Calculated properties

| Crystal | Space group | Case | Theory | Result |
|---|---|---|---|---|
| As4Ni2Pd2TiZr2 | P1 | C substituting for As (C_As) (7-fold site), 1 out of 12 | optB88-vdW | calculated ε(lowest unoccupied) − ε(highest occupied) 0.000 eV |
| AlAs2Ga2P(010) surface | Imm2 | film 5.9 angstroms in thickness | PBEsol | conduction band minimum below the vacuum level 5.05 eV |